Computed values

According to r2SCAN, a (001)-oriented PrRu2P2 surface [I4/mmm] (P termination above 2 Ru and, on the other side, Pr termination above P) has an average surface energy of the two slab faces of 1.10 J/m² and a mean tensile surface stress averaged over in-plane directions of 0.1 N/m.
According to r2SCAN, a (0001)-oriented Ca10Pt7Si3 surface [P63/mcm] (2 Ca termination above 3 Pt and, on the other side, 3 Pt termination above 3 Ca) has an average surface energy of the two slab faces of 0.95 J/m² and a mean tensile surface stress averaged over in-plane directions of 1.1 N/m.
At the r2SCAN level, a (001)-oriented Ta4SiC2 surface [Cmcm] (Ta termination above C and, on the other side, TaSi termination above Ta) shows an average surface energy of the two slab faces of 2.59 J/m² and a mean tensile surface stress averaged over in-plane directions of 3.3 N/m.
According to r2SCAN, a (011)-oriented Sr2Ti2O5 surface [Imma] (a half layer of Ti termination above O, Sr, TiO2, O, Sr and TiO2) has an average surface energy of the two slab faces of 1.17 J/m² and a mean tensile surface stress averaged over in-plane directions of 0.5 N/m.
At the r2SCAN level, a (10-10)-oriented HfZrN surface [P3m1] (Zr termination above N and, on the other side, Hf termination above N) shows an average surface energy of the two slab faces of 2.45 J/m² and a mean tensile surface stress averaged over in-plane directions of 2.5 N/m.
At the r2SCAN level, a (10-11)-oriented PbTaS2 surface [P63/mmc] (Pb termination above S and, on the other side, S termination above S and Ta) shows an average surface energy of the two slab faces of 1.07 J/m² and a mean tensile surface stress averaged over in-plane directions of 0.2 N/m.
At the r2SCAN level, the (100) surface of Ba6In2O [Fm-3m] (ending in Ba4O over Ba and, on the other side, ending in Ba over 2 In) shows an average surface energy of the two slab faces of 0.39 J/m² and a mean tensile surface stress averaged over in-plane directions of 0.4 N/m.
At the r2SCAN+U level, a (001)-oriented Y3WO7 surface [C2221] (2 O termination above YW and, on the other side, Y2O3 termination above 2 O) shows an average surface energy of the two slab faces of 1.32 J/m², an occupied surface-state energy referenced to the valence band top of 0.35 eV and a mean tensile surface stress averaged over in-plane directions of 0.3 N/m.
According to r2SCAN, the (111) surface of ZrMn4Al [F-43m] (ending in 3 Mn over Zr and, on the other side, ending in Al over Mn) has an average surface energy of the two slab faces of 1.64 J/m² and a mean tensile surface stress averaged over in-plane directions of -0.7 N/m.
At the r2SCAN+rVV10 level, a (10-11)-oriented Sc2SbTe surface [P63/mmc] (Sc termination above Sb and, on the other side, Te termination above Sc and Sb) shows an average surface energy of the two slab faces of 0.99 J/m² and a mean tensile surface stress averaged over in-plane directions of 0.6 N/m.
According to r2SCAN, the (10-11) surface of Nb3VS6 [P6322] (ending in S over S, Nb, S and V and, on the other side, ending in Nb over S, S, Nb, S, S, Nb, S, S, Nb, S and V) has an average surface energy of the two slab faces of 1.57 J/m² and a mean tensile surface stress averaged over in-plane directions of 0.5 N/m.
At the r2SCAN level, the (001) surface of ScHf3S6 [C2/m] (ending in Hf over 3 S and, on the other side, ending in 3 S over ScHf2) shows an average surface energy of the two slab faces of 0.82 J/m² and a mean tensile surface stress averaged over in-plane directions of -0.7 N/m.
At the r2SCAN level, a (100)-oriented CaW2O6 surface [Pmn21] (2 O termination above 2 W and, on the other side, CaO2 termination above 2 O) shows an average surface energy of the two slab faces of 1.28 J/m² and a mean tensile surface stress averaged over in-plane directions of 0.5 N/m.
According to r2SCAN, a (001)-oriented WN surface [Cm] (N termination above W and, on the other side, W termination above N) has an average surface energy of the two slab faces of 2.70 J/m² and a mean tensile surface stress averaged over in-plane directions of 4.1 N/m.
According to r2SCAN, the (021) surface of PtSnSe [Pca21] (ending in half a plane of Se over Sn, Pt, Se and Sn and, on the other side, ending in half a plane of Se over Pt) has an average surface energy of the two slab faces of 1.11 J/m² and a mean tensile surface stress averaged over in-plane directions of -0.5 N/m.
According to r2SCAN, a (20-1)-oriented Ta2S3 surface [P21/m] (a half layer of Ta termination above a half layer of S, S and 2 S and, on the other side, S termination above a half layer of S, a half layer of Ta and 2 Ta) has an average surface energy of the two slab faces of 0.63 J/m² and a mean tensile surface stress averaged over in-plane directions of 0.2 N/m.
According to r2SCAN+rVV10, a (001)-oriented Ge2Te2S surface [Cmc21] (Te (out of TeS) termination above Ge and, on the other side, Ge termination above S (out of TeS) and Te) has an average surface energy of the two slab faces of 0.41 J/m² and a mean tensile surface stress averaged over in-plane directions of 0.1 N/m.
According to r2SCAN, a (0001)-oriented SrNi2Ge surface [P63/mmc] (Sr termination above Ni and, on the other side, Ni termination above Ge) has an average surface energy of the two slab faces of 1.07 J/m² and a mean tensile surface stress averaged over in-plane directions of 0.2 N/m.
At the r2SCAN level, a (100)-oriented Sc4PdAg3 surface [P4/mmm] (2 Ag (out of PdAg3) termination above 4 Sc and, on the other side, PdAg (out of PdAg3) termination above 4 Sc) shows an average surface energy of the two slab faces of 1.45 J/m² and a mean tensile surface stress averaged over in-plane directions of 1.1 N/m.
According to r2SCAN, a (110)-oriented TaWB surface [Cmcm] (W termination above B and, on the other side, Ta termination above Ta) has an average surface energy of the two slab faces of 4.33 J/m² and a mean tensile surface stress averaged over in-plane directions of 3.4 N/m.
At the r2SCAN+rVV10 level, a (001)-oriented Cu2BeGeTe4 surface [I-4] (a half layer of CuGe termination above 2 Te) shows an average surface energy of the two slab faces of 0.72 J/m² and a mean tensile surface stress averaged over in-plane directions of 1.1 N/m.
At the r2SCAN+rVV10 level, a (101)-oriented Ag2CdSiTe4 surface [I-42m] (a half layer of Cd termination above Te) shows an average surface energy of the two slab faces of 0.41 J/m² and a mean tensile surface stress averaged over in-plane directions of 0.0 N/m.
At the r2SCAN level, the (0001) surface of V2AlC MAX phase [P63/mmc] (ending in V over C and, on the other side, ending in Al over V) shows an average surface energy of the two slab faces of 2.50 J/m² and a mean tensile surface stress averaged over in-plane directions of 1.0 N/m.
According to r2SCAN, a (100)-oriented Heusler Ru2FeSn surface (2 Ru termination above FeSn and, on the other side, FeSn termination above 2 Ru) has an average surface energy of the two slab faces of 2.58 J/m² and a mean tensile surface stress averaged over in-plane directions of 2.4 N/m.